DFT results

NiCo2MnO6 (R3) was studied in r2SCAN+U, where its formation energy equals -1.38 eV atom⁻¹.